Computed values

| Compound | Case | Theory | Remark | Bond strength (BDE, 0 K) [eV] |
|---|---|---|---|---|
| gas-phase dissociation i-C3F7OCH3 → CF3CF(O)CF3 + CH3 | parent molecule: heptafluoroisopropyl methyl ether | r²SCAN-D4//ωB97X-D3(BJ) | not checked against measurements | 3.27 |
| gas-phase dissociation MoO2Cl2(SMe2) → MoO2Cl2 + Me2S | - | r²SCAN-D4//ωB97X-D3(BJ) | not checked against measurements | 0.59 |
| gas-phase dissociation Sc(SiMe3)Cl2 → Sc(SiMe3)Cl + Cl | - | r²SCAN-D4//ωB97X-D3(BJ) | not checked against measurements | 5.29 |
| vapor-phase Rh(SiH₃)(CO)₄ splitting into neutral Rh(CO)₄ and SiH₃ fragments | - | B2GP-PLYP-D3(BJ)//ωB97X-D3(BJ) | not checked against measurements | 2.94 |
| the gas-phase dissociation SnH3(SH) → SnH2(SH) + H | - | B2GP-PLYP-D3(BJ)//ωB97X-D3(BJ) | not checked against measurements | 3.01 |
| gas-phase dissociation AlMe(NH2) → Al(NH2) + CH3 | - | PBE0-D3(BJ)//ωB97X-D3(BJ) | not checked against measurements | 1.76 |
| gas-phase dissociation Ru(acac)2(CO) → Ru(acac)2 + CO | acac: acetylacetonato | ωB97M-V//ωB97X-D3(BJ) | not checked against measurements; far from the other functionals | 1.54 |
| the gas-phase dissociation BMeF → BF + CH3 | - | CCSD(T)//ωB97X-D3(BJ) | not checked against measurements | 1.98 |
| gas-phase dissociation GaCl(OMe) → GaCl + OCH3 | - | r²SCAN-D4//ωB97X-D3(BJ) | not checked against measurements | 1.50 |
| gas-phase dissociation TeMe(SMe) → TeMe + SMe | - | r²SCAN-D4//ωB97X-D3(BJ) | not checked against measurements | 2.09 |
| reaction VO(g) → V(g) + O(g) | - | B2GP-PLYP-D3(BJ)//ωB97X-D3(BJ) | not checked against measurements; a ground state's spin is unsure | 6.44 |
| gas-phase dissociation BCl3(SMe2) → BCl2(SMe2) + Cl | - | B2GP-PLYP-D3(BJ)//ωB97X-D3(BJ) | not checked against measurements | 4.70 |
| reaction CHFBrI(g) → CHFI(g) + Br(g) | - | CCSD(T)//ωB97X-D3(BJ) | not checked against measurements | 2.72 |
| the gas-phase dissociation CH2(SiH3)2 → SiH3CH2SiH2 + H | parent molecule: 1,3-disilapropane | CCSD(T)//ωB97X-D3(BJ) | not checked against measurements | 3.90 |
| vapor-phase MoF₃(NH₂) splitting into neutral MoF₃ and NH₂ fragments | - | PBE0-D3(BJ)//ωB97X-D3(BJ) | not checked against measurements | 2.86 |
| the gas-phase dissociation Zn(OMe)2 → Zn(OMe) + OCH3 | - | B2GP-PLYP-D3(BJ)//ωB97X-D3(BJ) | not checked against measurements | 3.54 |
| gas-phase dissociation GaH2(NHtBu) → GaH2 + NHtBu | - | PBE0-D3(BJ)//ωB97X-D3(BJ) | not checked against measurements | 3.58 |
| reaction RuH(CO)₂(g) → Ru(CO)₂(g) + H(g) | - | r²SCAN-D4//ωB97X-D3(BJ) | not checked against measurements | 2.67 |
| gas-phase dissociation GaCl2(StBu) → GaCl(StBu) + Cl | - | ωB97M-V//ωB97X-D3(BJ) | not checked against measurements | 4.22 |
| vapor-phase Si(GeH₃)F₃ splitting into neutral SiF₃ and GeH₃ fragments | - | ωB97M-V//ωB97X-D3(BJ) | not checked against measurements | 3.42 |
| gas-phase dissociation TiCl(OMe)3 → TiCl(OMe)2 + OCH3 | - | ωB97M-V//ωB97X-D3(BJ) | not checked against measurements | 3.80 |
| reaction SiCl₂(NH₂)(g) → SiCl(NH₂)(g) + Cl(g) | - | r²SCAN-D4//ωB97X-D3(BJ) | not checked against measurements | 3.00 |
| reaction WO₂F₂(g) → WO₂F(g) + F(g) | - | PBE0-D3(BJ)//ωB97X-D3(BJ) | not checked against measurements | 5.97 |
| gas-phase dissociation RhCp(thf) → RhCp + THF | thf: tetrahydrofuran | PBE0-D3(BJ)//ωB97X-D3(BJ) | not checked against measurements | 0.73 |